According to SOGGA, orthorhombic Mo3Mn3Ir3Si2Ge (space group Imm2) (remark: doubtful) has a mean density of states in a window of roughly ±0.4 eV centred on E_F of 0.376 states/eV per atom, a spin polarization P close to the Fermi level of 29.67 % and a max. atomic spin moment m_s of 2.555 μ_B.
At the HSE06 hybrid DFT level, monoclinic Y4Sn3Ge (space group Cm) shows a mean density of states in a window of roughly ±0.4 eV centred on E_F of 0.430 states/eV per atom, a highest Γ-point phonon frequency of the simulation cell of 192.4 1/cm and a ΔE_mix vs. Cmcm YSn and Cmcm YGe of 24.89 meV per atom.
At the optB88-vdW level, tetragonal YOs2Si2 (space group I4/mmm) shows a mean density of states in a window of roughly ±0.4 eV centred on E_F of 0.558 states/eV per atom.
At the rSCAN level, CuAu-I-type IrMn (+3.6% shear strain between [110] and [001]) shows a mean density of states in a window of roughly ±0.4 eV centred on E_F of 1.110 states/eV per atom and a max. atomic spin moment m_s of 3.410 μ_B.
According to DFT (PBEsol), tetragonal Co8Al3C (space group P422) (on the lattice of W8Al3C) has a mean density of states in a window of roughly ±0.4 eV centred on E_F of 1.451 states/eV per atom, a spin polarization P close to the Fermi level of -71.66 % and a max. atomic spin moment m_s of 1.442 μ_B.
According to rVV10, trigonal NbMo3S2Se6 (space group P3m1) has a mean density of states in a window of roughly ±0.4 eV centred on E_F of 0.235 states/eV per atom, a modulus of rigidity (Hill average) of 28.62 GPa, an aggregate Young's modulus Y (VRH) of 72.32 GPa, a second-order elastic constant C11 of 160.7 GPa, a second-order elastic constant C12 of 47.13 GPa and a second-order elastic constant C13 of 13.84 GPa.
At the HSE06 hybrid DFT level, orthorhombic HfZrTi2Ta4Ge4 (space group Amm2) (at 4 GPa) shows a mean density of states in a window of roughly ±0.4 eV centred on E_F of 0.393 states/eV per atom.
According to HSE06 hybrid DFT, monoclinic Pd4InGaAl4 (space group C2/m) has a mean density of states in a window of roughly ±0.4 eV centred on E_F of 0.216 states/eV per atom.
According to HISS+SOC, tetragonal Zr4NiCo (space group I422) has a mean density of states in a window of roughly ±0.4 eV centred on E_F of 0.738 states/eV per atom.
At the TM level, ScHf4 (space group I4/m) shows a mean density of states in a window of roughly ±0.4 eV centred on E_F of 1.391 states/eV per atom.
According to LAK, orthorhombic Sc4InGa (space group Amm2) has a mean density of states in a window of roughly ±0.4 eV centred on E_F of 1.065 states/eV per atom.
At the DFT (PBEsol) level, orthorhombic PtPd2Cd (space group Cmmm) shows a mean density of states in a window of roughly ±0.4 eV centred on E_F of 0.832 states/eV per atom.
According to r2SCAN meta-GGA, La2Au2Zn4InGa (space group C222) has a mean density of states in a window of roughly ±0.4 eV centred on E_F of 0.587 states/eV per atom and a highest Γ-point phonon frequency of the simulation cell of 219.2 1/cm.
At the MS0 level, trigonal Nb5WC3N3 (space group P3m1) shows a mean density of states in a window of roughly ±0.4 eV centred on E_F of 0.341 states/eV per atom.
At the HSE06 hybrid DFT level, orthorhombic W2CoIrNi2Si6 (space group Fmm2) shows a mean density of states in a window of roughly ±0.4 eV centred on E_F of 0.407 states/eV per atom and a ΔE_mix vs. Pmm2 WCoNiSi3 and Pmm2 WIrNiSi3 of 3.201 meV per atom.
According to DFT (PBEsol), orthorhombic Co2PtNiAlSi (space group I2_12_12_1) has a mean density of states in a window of roughly ±0.4 eV centred on E_F of 0.998 states/eV per atom.